First-principles data

- orthorhombic WGe5C6 (space group No. 21), at 12 GPa: hybrid DFT (HSE06) computed E_g 0.0 eV